Relaxed structures from a DFT study of the reaction Si4H10(g) → Si2H5* + Si2H5* (dissociative adsorption; the two halves go to facing atoms of two dimer rows) at whichever two nearby dimer atoms give the lowest path (bare Ge and bare Ge) on clean Ge(001)-2×1

They can include metastable forms and reference structures, such as a clean host or a free molecule. Learned potentials proposed many of the starting structures, and made any amorphous part.

A molecule (10 H and 4 Si atoms), relaxed in r2SCAN+rVV10:
14
pbc="F F F"
Si 0.025 0.012 1.168
Si -0.023 0.017 -1.168
Si -2.215 0.162 -1.961
H -2.26 0.171 -3.446
H -3.002 -0.997 -1.469
H -2.847 1.408 -1.46
H 0.773 1.171 -1.667
H 0.615 -1.229 -1.674
Si 2.214 -0.185 1.961
H 2.26 -0.183 3.445
H 2.811 -1.452 1.468
H 3.031 0.948 1.459
H -0.582 1.276 1.668
H -0.799 -1.12 1.674

A slab (112 Ge, 42 H and 4 Si atoms), relaxed in r2SCAN+rVV10 with the first 64 atoms held:
158
Lattice="16.001 0 0 0 16.001 0 0 0 27.5" pbc="T T F"
H 2 0.829 6
H 6 0.829 6
H 10.001 0.829 6
H 14.001 0.829 6
H 2 3.171 6
H 6 3.171 6
H 10.001 3.171 6
H 14.001 3.171 6
H 2 4.829 6
H 6 4.829 6
H 10.001 4.829 6
H 14.001 4.829 6
H 2 7.171 6
H 6 7.171 6
H 10.001 7.171 6
H 14.001 7.171 6
H 2 8.83 6
H 6 8.83 6
H 10.001 8.83 6
H 14.001 8.83 6
H 2 11.172 6
H 6 11.172 6
H 10.001 11.172 6
H 14.001 11.172 6
H 2 12.83 6
H 6 12.83 6
H 10.001 12.83 6
H 14.001 12.83 6
H 2 15.172 6
H 6 15.172 6
H 10.001 15.172 6
H 14.001 15.172 6
Ge 2 2 7
Ge 6 2 7
Ge 10.001 2 7
Ge 14.001 2 7
Ge 2 6 7
Ge 6 6 7
Ge 10.001 6 7
Ge 14.001 6 7
Ge 2 10.001 7
Ge 6 10.001 7
Ge 10.001 10.001 7
Ge 14.001 10.001 7
Ge 2 14.001 7
Ge 6 14.001 7
Ge 10.001 14.001 7
Ge 14.001 14.001 7
Ge 0 2 8.414
Ge 4 2 8.414
Ge 8.001 2 8.414
Ge 12.001 2 8.414
Ge 0 6 8.414
Ge 4 6 8.414
Ge 8.001 6 8.414
Ge 12.001 6 8.414
Ge 0 10.001 8.414
Ge 4 10.001 8.414
Ge 8.001 10.001 8.414
Ge 12.001 10.001 8.414
Ge 0 14.001 8.414
Ge 4 14.001 8.414
Ge 8.001 14.001 8.414
Ge 12.001 14.001 8.414
Ge 4.061 -0.001 9.829
Ge 7.988 -0.001 9.829
Ge 12.062 -0.001 9.829
Ge 15.988 0.003 9.824
Ge 4.011 4 9.825
Ge 7.94 4.001 9.826
Ge 12.015 4 9.829
Ge 15.937 4.002 9.827
Ge 4.054 8 9.823
Ge 7.986 8 9.823
Ge 12.062 7.998 9.823
Ge 15.975 7.996 9.814
Ge 4.013 12.002 9.82
Ge 7.945 12.002 9.822
Ge 12.028 12.005 9.818
Ge 15.939 12.002 9.822
Ge 2.011 7.992 11.129
Ge 10.032 7.997 11.142
Ge 1.968 12.004 11.139
Ge 9.987 12.011 11.13
Ge 2.026 0.002 11.151
Ge 1.967 3.999 11.151
Ge 9.971 4.001 11.152
Ge 10.032 15.998 11.157
Ge 14.035 0.002 11.331
Ge 5.97 3.997 11.328
Ge 13.971 4.006 11.34
Ge 6.026 7.998 11.321
Ge 14.029 7.999 11.329
Ge 5.974 12.007 11.318
Ge 13.977 11.999 11.334
Ge 6.031 15.996 11.337
Ge 2.002 2.003 12.545
Ge 10 2 12.543
Ge 1.994 6.004 12.531
Ge 9.992 6.002 12.541
Ge 1.985 9.986 12.497
Ge 10.021 10.015 12.502
Ge 2.009 14.003 12.529
Ge 10.003 13.992 12.547
Ge 6 1.999 12.794
Ge 14.005 2.001 12.795
Ge 5.995 5.998 12.784
Ge 13.995 6.01 12.807
Ge 5.997 10.005 12.764
Ge 14.009 9.993 12.793
Ge 6.003 13.993 12.8
Ge 14.022 14.003 12.793
Ge 3.876 9.877 14.043
Ge 8.116 10.134 14.044
Ge 3.919 1.87 14.141
Ge 11.916 1.88 14.134
Ge 0.09 2.129 14.141
Ge 8.084 2.126 14.138
Ge 0.094 5.878 14.139
Ge 8.082 5.868 14.115
Ge 3.91 6.13 14.117
Ge 11.899 6.151 14.145
Ge 11.913 9.857 14.123
Ge 0.104 10.139 14.127
Ge 0.107 13.861 14.135
Ge 8.091 13.861 14.147
Ge 3.897 14.12 14.107
Ge 11.932 14.142 14.129
Ge 3.019 4.002 14.926
Ge 11.012 4.011 14.911
Ge 1.006 8.01 14.922
Ge 11.059 12.002 14.905
Ge 1 15.998 14.912
Ge 8.99 15.999 14.926
Ge 8.914 8.011 14.973
Ge 3.052 11.988 15.02
H 5.949 11.54 15.545
Ge 11.382 0.006 15.743
Ge 0.628 4.004 15.748
Ge 8.625 4.008 15.737
Ge 3.416 8.032 15.696
Ge 8.67 11.952 15.703
Ge 3.385 15.984 15.735
Ge 11.356 8.017 15.783
Ge 0.597 11.996 15.788
H 7.641 8.359 16.504
H 5.669 5.638 16.663
H 3.895 11.853 16.748
Si 5.449 11.791 16.91
H 5.797 13.154 17.376
Si 7.086 8.203 17.92
Si 5.919 6.165 18.029
Si 5.82 10.103 18.507
H 4.628 6.376 18.728
H 6.741 5.19 18.788
H 8.295 8.178 18.786
H 4.487 9.655 18.989
H 6.521 10.763 19.642

A slab (112 Ge, 42 H and 4 Si atoms), relaxed in r2SCAN+rVV10 with the first 64 atoms held:
158
Lattice="16.001 0 0 0 16.001 0 0 0 27.5" pbc="T T F"
H 2 0.829 6
H 6 0.829 6
H 10.001 0.829 6
H 14.001 0.829 6
H 2 3.171 6
H 6 3.171 6
H 10.001 3.171 6
H 14.001 3.171 6
H 2 4.829 6
H 6 4.829 6
H 10.001 4.829 6
H 14.001 4.829 6
H 2 7.171 6
H 6 7.171 6
H 10.001 7.171 6
H 14.001 7.171 6
H 2 8.83 6
H 6 8.83 6
H 10.001 8.83 6
H 14.001 8.83 6
H 2 11.172 6
H 6 11.172 6
H 10.001 11.172 6
H 14.001 11.172 6
H 2 12.83 6
H 6 12.83 6
H 10.001 12.83 6
H 14.001 12.83 6
H 2 15.172 6
H 6 15.172 6
H 10.001 15.172 6
H 14.001 15.172 6
Ge 2 2 7
Ge 6 2 7
Ge 10.001 2 7
Ge 14.001 2 7
Ge 2 6 7
Ge 6 6 7
Ge 10.001 6 7
Ge 14.001 6 7
Ge 2 10.001 7
Ge 6 10.001 7
Ge 10.001 10.001 7
Ge 14.001 10.001 7
Ge 2 14.001 7
Ge 6 14.001 7
Ge 10.001 14.001 7
Ge 14.001 14.001 7
Ge 0 2 8.414
Ge 4 2 8.414
Ge 8.001 2 8.414
Ge 12.001 2 8.414
Ge 0 6 8.414
Ge 4 6 8.414
Ge 8.001 6 8.414
Ge 12.001 6 8.414
Ge 0 10.001 8.414
Ge 4 10.001 8.414
Ge 8.001 10.001 8.414
Ge 12.001 10.001 8.414
Ge 0 14.001 8.414
Ge 4 14.001 8.414
Ge 8.001 14.001 8.414
Ge 12.001 14.001 8.414
Ge 4.067 0 9.825
Ge 7.991 0.001 9.825
Ge 12.064 -0.001 9.822
Ge 15.991 0 9.828
Ge 4.015 4.001 9.826
Ge 7.946 4 9.826
Ge 12.016 3.997 9.821
Ge 15.934 4.001 9.826
Ge 4.062 8 9.824
Ge 7.988 8.001 9.823
Ge 12.059 8 9.821
Ge 15.973 8 9.819
Ge 4.016 12 9.825
Ge 7.948 12.002 9.824
Ge 12.017 12.003 9.821
Ge 15.933 12.001 9.824
Ge 10.035 0 11.147
Ge 1.965 4.002 11.145
Ge 9.981 3.997 11.147
Ge 2.018 8 11.127
Ge 10.031 8 11.143
Ge 1.965 12.002 11.14
Ge 9.981 12 11.148
Ge 2.039 0.001 11.151
Ge 6.034 0.003 11.332
Ge 5.975 4.001 11.327
Ge 13.966 4.002 11.333
Ge 6.029 8 11.328
Ge 14.022 8 11.331
Ge 5.977 12.004 11.323
Ge 13.966 11.996 11.334
Ge 14.031 15.997 11.328
Ge 2.002 2.007 12.542
Ge 10.004 1.997 12.539
Ge 1.98 6.012 12.525
Ge 9.999 5.996 12.52
Ge 1.98 9.992 12.515
Ge 9.998 10.003 12.525
Ge 2.001 13.996 12.541
Ge 10.003 14.002 12.534
Ge 6.007 2.005 12.792
Ge 13.996 1.994 12.785
Ge 6.012 5.997 12.788
Ge 13.974 6.004 12.798
Ge 6.015 10.008 12.777
Ge 13.973 9.995 12.8
Ge 6.007 14.002 12.79
Ge 13.993 13.999 12.794
Ge 3.921 1.882 14.135
Ge 11.918 1.864 14.133
Ge 0.078 2.121 14.123
Ge 8.09 2.131 14.135
Ge 0.068 5.855 14.13
Ge 8.122 5.878 14.086
Ge 3.901 6.114 14.091
Ge 11.887 6.151 14.141
Ge 11.886 9.847 14.147
Ge 3.903 9.909 14.071
Ge 0.073 10.132 14.121
Ge 8.117 10.117 14.088
Ge 0.081 13.87 14.13
Ge 8.09 13.868 14.13
Ge 3.924 14.141 14.133
Ge 11.908 14.127 14.136
Ge 3.005 4.001 14.932
Ge 11.018 4 14.89
Ge 0.932 7.994 14.932
Ge 3.012 12.02 14.918
Ge 11.001 11.993 14.903
Ge 0.986 15.998 14.912
Ge 8.987 15.999 14.921
Ge 8.889 7.997 15.097
H 6.042 8.034 15.23
Ge 3.361 8.024 15.638
Ge 3.375 0.009 15.74
Ge 0.604 3.985 15.748
Ge 8.642 4.019 15.715
Ge 0.617 11.997 15.741
Ge 8.617 11.98 15.718
Ge 11.379 15.999 15.748
Ge 11.383 7.996 15.822
H 5.752 4.861 16.625
Si 6.28 7.968 16.69
H 7.904 7.974 16.655
H 5.339 10.987 16.892
H 2.586 5.695 17.715
Si 5.748 5.912 17.681
Si 5.764 9.936 17.855
H 6.948 10.405 18.615
H 6.812 5.588 18.67
Si 3.648 5.967 18.719
H 4.656 9.648 18.799
H 3.404 7.281 19.362
H 3.592 4.904 19.757

A slab (112 Ge, 42 H and 4 Si atoms), relaxed in r2SCAN+rVV10 with the first 64 atoms held:
158
Lattice="16.001 0 0 0 16.001 0 0 0 27.5" pbc="T T F"
H 2 0.829 6
H 6 0.829 6
H 10.001 0.829 6
H 14.001 0.829 6
H 2 3.171 6
H 6 3.171 6
H 10.001 3.171 6
H 14.001 3.171 6
H 2 4.829 6
H 6 4.829 6
H 10.001 4.829 6
H 14.001 4.829 6
H 2 7.171 6
H 6 7.171 6
H 10.001 7.171 6
H 14.001 7.171 6
H 2 8.83 6
H 6 8.83 6
H 10.001 8.83 6
H 14.001 8.83 6
H 2 11.172 6
H 6 11.172 6
H 10.001 11.172 6
H 14.001 11.172 6
H 2 12.83 6
H 6 12.83 6
H 10.001 12.83 6
H 14.001 12.83 6
H 2 15.172 6
H 6 15.172 6
H 10.001 15.172 6
H 14.001 15.172 6
Ge 2 2 7
Ge 6 2 7
Ge 10.001 2 7
Ge 14.001 2 7
Ge 2 6 7
Ge 6 6 7
Ge 10.001 6 7
Ge 14.001 6 7
Ge 2 10.001 7
Ge 6 10.001 7
Ge 10.001 10.001 7
Ge 14.001 10.001 7
Ge 2 14.001 7
Ge 6 14.001 7
Ge 10.001 14.001 7
Ge 14.001 14.001 7
Ge 0 2 8.414
Ge 4 2 8.414
Ge 8.001 2 8.414
Ge 12.001 2 8.414
Ge 0 6 8.414
Ge 4 6 8.414
Ge 8.001 6 8.414
Ge 12.001 6 8.414
Ge 0 10.001 8.414
Ge 4 10.001 8.414
Ge 8.001 10.001 8.414
Ge 12.001 10.001 8.414
Ge 0 14.001 8.414
Ge 4 14.001 8.414
Ge 8.001 14.001 8.414
Ge 12.001 14.001 8.414
Ge 4.066 0 9.826
Ge 7.99 0 9.825
Ge 12.064 0.001 9.823
Ge 15.992 0 9.827
Ge 4.015 4 9.824
Ge 7.944 4 9.824
Ge 12.016 3.999 9.824
Ge 15.936 4 9.823
Ge 4.062 8.001 9.824
Ge 7.988 8.001 9.823
Ge 12.06 8 9.823
Ge 15.98 8.001 9.819
Ge 4.014 12 9.825
Ge 7.943 12.001 9.825
Ge 12.015 12.001 9.824
Ge 15.935 12.001 9.824
Ge 10.033 -0.001 11.147
Ge 1.967 3.997 11.141
Ge 9.976 3.998 11.148
Ge 2.021 8.002 11.131
Ge 10.031 8 11.147
Ge 1.965 12.002 11.142
Ge 9.974 11.998 11.149
Ge 2.037 -0.001 11.151
Ge 6.034 -0.001 11.333
Ge 14.032 0.003 11.327
Ge 5.975 3.998 11.325
Ge 13.97 4.005 11.333
Ge 6.031 8.002 11.327
Ge 14.027 8.002 11.327
Ge 5.974 12.002 11.327
Ge 13.969 12 11.333
Ge 2.002 2.003 12.541
Ge 10.001 1.998 12.539
Ge 1.99 6.005 12.516
Ge 9.996 5.997 12.53
Ge 1.985 9.996 12.523
Ge 9.991 10 12.536
Ge 2.003 13.995 12.54
Ge 10.003 14 12.535
Ge 6.005 2.001 12.791
Ge 14.001 2.002 12.789
Ge 6.007 5.998 12.781
Ge 13.991 6.008 12.794
Ge 6.005 10.004 12.786
Ge 13.988 9.997 12.793
Ge 6.004 13.998 12.795
Ge 13.999 14.006 12.787
Ge 3.92 1.872 14.135
Ge 11.916 1.874 14.131
Ge 0.085 2.133 14.132
Ge 8.088 2.131 14.137
Ge 0.088 5.878 14.122
Ge 8.1 5.873 14.104
Ge 3.907 6.116 14.088
Ge 11.903 6.148 14.133
Ge 3.904 9.885 14.094
Ge 11.902 9.859 14.134
Ge 0.079 10.139 14.128
Ge 8.096 10.127 14.117
Ge 0.083 13.876 14.124
Ge 8.092 13.871 14.132
Ge 3.918 14.123 14.138
Ge 11.917 14.136 14.128
Ge 0.985 0.003 14.913
Ge 8.989 0.001 14.92
Ge 3.016 3.999 14.915
Ge 11.019 4.009 14.899
Ge 0.979 8.009 14.92
Ge 3.011 11.998 14.93
Ge 11.021 12.001 14.896
Ge 8.919 7.999 15.027
Ge 3.375 -0.001 15.741
Ge 11.381 0.003 15.744
Ge 0.625 4.009 15.74
Ge 8.636 4.017 15.726
Ge 3.397 7.999 15.675
Ge 0.611 12.01 15.744
Ge 8.641 11.992 15.73
Ge 11.382 8.003 15.783
H 5.759 10.367 16.32
H 5.695 5.474 16.442
H 8.046 7.948 16.756
H 2.691 10.392 17.72
Si 5.85 5.94 17.844
Si 5.842 9.982 17.756
Si 7.031 7.967 17.923
H 4.506 6.137 18.446
H 6.657 11.013 18.455
H 6.596 4.921 18.622
Si 3.694 9.906 18.706
H 7.918 7.993 19.119
H 3.328 8.547 19.171
H 3.671 10.826 19.875

A slab (112 Ge, 44 H and 4 Si atoms), relaxed in r2SCAN+rVV10 with the first 64 atoms held:
160
Lattice="16.001 0 0 0 16.001 0 0 0 27.5" pbc="T T F"
H 2 0.829 6
H 6 0.829 6
H 10.001 0.829 6
H 14.001 0.829 6
H 2 3.171 6
H 6 3.171 6
H 10.001 3.171 6
H 14.001 3.171 6
H 2 4.829 6
H 6 4.829 6
H 10.001 4.829 6
H 14.001 4.829 6
H 2 7.171 6
H 6 7.171 6
H 10.001 7.171 6
H 14.001 7.171 6
H 2 8.83 6
H 6 8.83 6
H 10.001 8.83 6
H 14.001 8.83 6
H 2 11.172 6
H 6 11.172 6
H 10.001 11.172 6
H 14.001 11.172 6
H 2 12.83 6
H 6 12.83 6
H 10.001 12.83 6
H 14.001 12.83 6
H 2 15.172 6
H 6 15.172 6
H 10.001 15.172 6
H 14.001 15.172 6
Ge 2 2 7
Ge 6 2 7
Ge 10.001 2 7
Ge 14.001 2 7
Ge 2 6 7
Ge 6 6 7
Ge 10.001 6 7
Ge 14.001 6 7
Ge 2 10.001 7
Ge 6 10.001 7
Ge 10.001 10.001 7
Ge 14.001 10.001 7
Ge 2 14.001 7
Ge 6 14.001 7
Ge 10.001 14.001 7
Ge 14.001 14.001 7
Ge 0 2 8.414
Ge 4 2 8.414
Ge 8.001 2 8.414
Ge 12.001 2 8.414
Ge 0 6 8.414
Ge 4 6 8.414
Ge 8.001 6 8.414
Ge 12.001 6 8.414
Ge 0 10.001 8.414
Ge 4 10.001 8.414
Ge 8.001 10.001 8.414
Ge 12.001 10.001 8.414
Ge 0 14.001 8.414
Ge 4 14.001 8.414
Ge 8.001 14.001 8.414
Ge 12.001 14.001 8.414
Ge 4.059 0.001 9.829
Ge 7.987 0.001 9.833
Ge 12.064 0 9.827
Ge 15.993 0.003 9.834
Ge 4.02 3.996 9.819
Ge 7.947 3.996 9.822
Ge 12.022 3.994 9.815
Ge 15.947 3.994 9.817
Ge 4.046 8.002 9.824
Ge 7.98 8.002 9.821
Ge 12.048 8.002 9.822
Ge 15.975 8.006 9.816
Ge 4.021 12.002 9.824
Ge 7.941 12.002 9.826
Ge 12.016 12.003 9.823
Ge 15.95 12.003 9.823
Ge 1.978 3.996 11.132
Ge 9.984 3.991 11.134
Ge 2.008 8.013 11.137
Ge 10.019 8 11.146
Ge 1.983 12.001 11.149
Ge 9.973 11.995 11.146
Ge 2.036 0.014 11.17
Ge 10.036 15.998 11.157
Ge 6.023 -0.001 11.339
Ge 14.03 0.004 11.338
Ge 5.978 3.996 11.323
Ge 13.978 3.994 11.315
Ge 6.017 8.004 11.322
Ge 14.015 8.002 11.319
Ge 5.973 11.996 11.338
Ge 13.978 12.008 11.32
Ge 9.997 2.004 12.543
Ge 1.936 5.998 12.476
Ge 9.973 5.982 12.499
Ge 1.963 10.009 12.527
Ge 9.95 10.003 12.522
Ge 1.993 14 12.542
Ge 9.992 13.992 12.542
Ge 2.008 2.022 12.563
Ge 5.992 2.003 12.799
Ge 14.008 2.009 12.797
Ge 6.034 6 12.772
Ge 14.029 5.991 12.764
Ge 6.025 9.993 12.805
Ge 14.029 10.011 12.772
Ge 5.994 13.997 12.802
Ge 13.999 14.001 12.795
Ge 3.874 6.034 13.976
Ge 11.913 6.018 14.05
Ge 11.908 9.988 14.047
Ge 11.915 1.869 14.138
Ge 8.078 2.128 14.133
Ge 0.108 5.888 14.1
Ge 8.132 5.903 14.102
Ge 3.9 9.97 14.098
Ge 0.109 10.099 14.122
Ge 0.082 13.88 14.14
Ge 8.08 13.866 14.141
Ge 3.905 14.143 14.143
Ge 11.911 14.144 14.137
Ge 3.912 1.88 14.159
Ge 0.087 2.156 14.15
Ge 8.116 10.081 14.153
Ge 0.984 0.016 14.915
Ge 8.981 -0.001 14.92
Ge 10.958 3.96 14.95
Ge 10.958 12.049 14.942
Ge 3.01 4.004 15.033
Ge 2.945 12.05 14.955
Ge 0.646 7.984 15.25
Ge 3.145 7.96 15.315
Ge 8.691 7.977 15.316
Ge 11.186 8.005 15.291
Ge 11.372 0.005 15.746
Ge 8.562 4.016 15.732
Ge 0.559 11.987 15.743
Ge 3.367 0.007 15.751
Ge 0.558 4.045 15.769
Ge 8.577 11.984 15.753
H 0.202 7.971 16.728
H 11.777 8.017 16.712
H 3.951 4.51 16.81
H 6.92 6.69 17.602
Si 3.759 7.642 17.597
Si 8.121 7.571 17.596
H 10.696 5.68 17.769
H 5.057 8.27 17.944
Si 3.84 5.341 18.094
H 7.773 8.822 18.325
H 2.706 8.235 18.465
Si 9.865 6.471 18.715
H 2.6 4.865 18.751
H 5.028 4.947 18.894
H 10.743 7.462 19.387
H 9.315 5.545 19.74

A slab (112 Ge, 42 H and 4 Si atoms), relaxed in r2SCAN+rVV10 with the first 64 atoms held:
158
Lattice="16.001 0 0 0 16.001 0 0 0 27.5" pbc="T T F"
H 2 0.829 6
H 6 0.829 6
H 10.001 0.829 6
H 14.001 0.829 6
H 2 3.171 6
H 6 3.171 6
H 10.001 3.171 6
H 14.001 3.171 6
H 2 4.829 6
H 6 4.829 6
H 10.001 4.829 6
H 14.001 4.829 6
H 2 7.171 6
H 6 7.171 6
H 10.001 7.171 6
H 14.001 7.171 6
H 2 8.83 6
H 6 8.83 6
H 10.001 8.83 6
H 14.001 8.83 6
H 2 11.172 6
H 6 11.172 6
H 10.001 11.172 6
H 14.001 11.172 6
H 2 12.83 6
H 6 12.83 6
H 10.001 12.83 6
H 14.001 12.83 6
H 2 15.172 6
H 6 15.172 6
H 10.001 15.172 6
H 14.001 15.172 6
Ge 2 2 7
Ge 6 2 7
Ge 10.001 2 7
Ge 14.001 2 7
Ge 2 6 7
Ge 6 6 7
Ge 10.001 6 7
Ge 14.001 6 7
Ge 2 10.001 7
Ge 6 10.001 7
Ge 10.001 10.001 7
Ge 14.001 10.001 7
Ge 2 14.001 7
Ge 6 14.001 7
Ge 10.001 14.001 7
Ge 14.001 14.001 7
Ge 0 2 8.414
Ge 4 2 8.414
Ge 8.001 2 8.414
Ge 12.001 2 8.414
Ge 0 6 8.414
Ge 4 6 8.414
Ge 8.001 6 8.414
Ge 12.001 6 8.414
Ge 0 10.001 8.414
Ge 4 10.001 8.414
Ge 8.001 10.001 8.414
Ge 12.001 10.001 8.414
Ge 0 14.001 8.414
Ge 4 14.001 8.414
Ge 8.001 14.001 8.414
Ge 12.001 14.001 8.414
Ge 4.059 0.001 9.828
Ge 7.985 0.001 9.831
Ge 12.064 0 9.826
Ge 15.993 0.003 9.832
Ge 4.017 3.997 9.819
Ge 7.946 3.997 9.82
Ge 12.018 3.995 9.817
Ge 15.948 3.995 9.817
Ge 4.046 8.001 9.826
Ge 7.979 8.002 9.824
Ge 12.048 8.002 9.824
Ge 15.976 8.006 9.816
Ge 4.019 12.001 9.824
Ge 7.943 12.001 9.826
Ge 12.015 12.001 9.824
Ge 15.953 12.003 9.824
Ge 1.976 3.994 11.138
Ge 9.982 3.991 11.139
Ge 2.007 8.014 11.141
Ge 2.036 0.014 11.166
Ge 10.019 7.998 11.152
Ge 1.983 12.003 11.155
Ge 9.975 11.991 11.152
Ge 10.034 15.996 11.152
Ge 6.023 0 11.338
Ge 14.03 0.004 11.333
Ge 5.977 3.992 11.319
Ge 13.977 3.989 11.311
Ge 6.017 8.004 11.326
Ge 14.016 8.003 11.319
Ge 5.974 11.999 11.334
Ge 13.978 12.013 11.317
Ge 9.997 1.998 12.539
Ge 1.942 6.004 12.484
Ge 9.956 5.987 12.513
Ge 1.973 10.003 12.538
Ge 9.94 9.993 12.539
Ge 1.995 14.004 12.541
Ge 9.992 13.994 12.539
Ge 2.009 2.018 12.561
Ge 5.992 2.003 12.799
Ge 14.007 2.006 12.794
Ge 6.029 5.992 12.768
Ge 14.028 5.988 12.758
Ge 6.022 10 12.802
Ge 14.031 10.014 12.767
Ge 5.994 13.998 12.8
Ge 13.999 14.004 12.793
Ge 3.88 6.029 13.982
Ge 11.914 1.868 14.131
Ge 0.087 2.149 14.144
Ge 8.079 2.128 14.13
Ge 0.096 5.88 14.103
Ge 8.111 5.896 14.114
Ge 11.924 6.027 14.054
Ge 3.91 9.972 14.107
Ge 11.923 9.99 14.057
Ge 0.1 10.105 14.125
Ge 0.082 13.885 14.134
Ge 8.081 13.868 14.138
Ge 3.906 14.146 14.142
Ge 11.911 14.152 14.132
Ge 3.912 1.876 14.16
Ge 8.099 10.091 14.163
Ge 0.984 0.016 14.918
Ge 8.983 0 14.918
Ge 10.963 3.966 14.933
Ge 2.948 12.052 14.95
Ge 10.963 12.054 14.93
Ge 3.009 3.998 15.029
Ge 0.631 7.984 15.263
Ge 3.138 7.96 15.309
Ge 8.65 7.978 15.321
Ge 11.174 8.008 15.296
Ge 11.372 0.009 15.743
Ge 8.571 4.01 15.734
Ge 0.563 11.997 15.736
Ge 3.367 0.005 15.756
Ge 0.557 4.033 15.763
Ge 8.584 11.993 15.755
H 3.946 4.498 16.815
Si 3.836 7.642 17.565
Si 8.21 7.617 17.643
H 10.782 5.746 17.733
H 7.09 6.645 17.772
H 5.185 8.206 17.819
Si 3.833 5.347 18.088
H 7.818 8.871 18.343
H 2.872 8.296 18.49
Si 10.129 6.724 18.645
H 2.562 4.921 18.72
H 4.988 4.921 18.919
H 11.101 7.808 18.938
H 9.794 6.027 19.915

A slab (112 Ge, 42 H and 4 Si atoms), relaxed in r2SCAN+rVV10 with the first 64 atoms held:
158
Lattice="16.001 0 0 0 16.001 0 0 0 27.5" pbc="T T F"
H 2 0.829 6
H 6 0.829 6
H 10.001 0.829 6
H 14.001 0.829 6
H 2 3.171 6
H 6 3.171 6
H 10.001 3.171 6
H 14.001 3.171 6
H 2 4.829 6
H 6 4.829 6
H 10.001 4.829 6
H 14.001 4.829 6
H 2 7.171 6
H 6 7.171 6
H 10.001 7.171 6
H 14.001 7.171 6
H 2 8.83 6
H 6 8.83 6
H 10.001 8.83 6
H 14.001 8.83 6
H 2 11.172 6
H 6 11.172 6
H 10.001 11.172 6
H 14.001 11.172 6
H 2 12.83 6
H 6 12.83 6
H 10.001 12.83 6
H 14.001 12.83 6
H 2 15.172 6
H 6 15.172 6
H 10.001 15.172 6
H 14.001 15.172 6
Ge 2 2 7
Ge 6 2 7
Ge 10.001 2 7
Ge 14.001 2 7
Ge 2 6 7
Ge 6 6 7
Ge 10.001 6 7
Ge 14.001 6 7
Ge 2 10.001 7
Ge 6 10.001 7
Ge 10.001 10.001 7
Ge 14.001 10.001 7
Ge 2 14.001 7
Ge 6 14.001 7
Ge 10.001 14.001 7
Ge 14.001 14.001 7
Ge 0 2 8.414
Ge 4 2 8.414
Ge 8.001 2 8.414
Ge 12.001 2 8.414
Ge 0 6 8.414
Ge 4 6 8.414
Ge 8.001 6 8.414
Ge 12.001 6 8.414
Ge 0 10.001 8.414
Ge 4 10.001 8.414
Ge 8.001 10.001 8.414
Ge 12.001 10.001 8.414
Ge 0 14.001 8.414
Ge 4 14.001 8.414
Ge 8.001 14.001 8.414
Ge 12.001 14.001 8.414
Ge 4.052 0.003 9.819
Ge 7.983 0 9.822
Ge 15.976 0.001 9.826
Ge 4.019 4.002 9.833
Ge 7.946 4.002 9.833
Ge 12.005 3.998 9.832
Ge 15.934 4.002 9.826
Ge 4.055 7.996 9.818
Ge 7.984 7.996 9.818
Ge 12.062 7.996 9.819
Ge 15.984 7.999 9.825
Ge 4.014 12.003 9.821
Ge 7.961 12.002 9.821
Ge 12.036 12.006 9.812
Ge 15.941 12.002 9.824
Ge 12.051 15.998 9.83
Ge 2.024 0.006 11.141
Ge 1.966 4.005 11.147
Ge 2.03 7.998 11.143
Ge 10.027 7.964 11.129
Ge 1.972 12 11.145
Ge 10.004 11.99 11.129
Ge 9.969 4.005 11.176
Ge 10.014 15.988 11.16
Ge 6.021 0.022 11.316
Ge 14.02 0 11.338
Ge 5.98 4.019 11.345
Ge 13.965 4.008 11.334
Ge 6.019 7.98 11.313
Ge 14.028 7.999 11.327
Ge 5.985 12 11.307
Ge 13.979 12.001 11.334
Ge 1.997 2.002 12.535
Ge 1.996 6.004 12.541
Ge 2.002 9.999 12.533
Ge 10.075 9.977 12.46
Ge 1.998 14.006 12.527
Ge 10.051 13.975 12.534
Ge 10.007 1.984 12.554
Ge 9.974 6 12.569
Ge 5.975 9.994 12.743
Ge 5.995 2.01 12.797
Ge 13.996 2.006 12.792
Ge 6.024 6.013 12.829
Ge 13.975 6.007 12.799
Ge 13.988 9.995 12.788
Ge 5.959 14.01 12.752
Ge 13.991 14.003 12.801
Ge 8.127 9.89 13.936
Ge 3.906 1.884 14.131
Ge 11.917 1.898 14.149
Ge 0.081 2.136 14.13
Ge 8.077 2.188 14.148
Ge 0.072 5.877 14.126
Ge 3.915 6.143 14.134
Ge 3.917 9.869 14.129
Ge 11.889 9.857 14.091
Ge 0.081 10.13 14.116
Ge 0.087 13.879 14.121
Ge 3.903 14.144 14.13
Ge 8.055 14.061 14.073
Ge 11.902 14.105 14.149
Ge 8.123 5.961 14.169
Ge 11.898 6.182 14.154
Ge 0.982 0.007 14.916
Ge 3.007 4.017 14.919
Ge 11.005 4.042 14.912
Ge 0.973 8.005 14.92
Ge 3.018 12.004 14.901
Ge 9.069 0.112 14.954
Ge 8.916 11.955 14.97
Ge 8.857 8.017 15.348
Ge 11.409 11.962 15.284
Ge 3.375 0.013 15.747
Ge 0.615 4.008 15.74
Ge 8.626 4.054 15.736
Ge 3.368 8.007 15.75
Ge 0.63 12.001 15.722
Ge 11.446 0.001 15.756
Ge 11.401 8.054 15.782
H 6.053 11.192 16.629
H 14.222 9.784 16.74
H 8.385 11.657 16.797
Si 7.727 8.532 17.394
H 6.387 7.891 17.519
Si 7.239 10.828 17.451
Si 11.766 11.628 17.625
Si 13.676 10.316 18.017
H 10.567 10.915 18.154
H 11.851 12.935 18.332
H 8.521 8.219 18.612
H 14.726 11.137 18.674
H 7.131 11.466 18.79
H 13.329 9.176 18.903
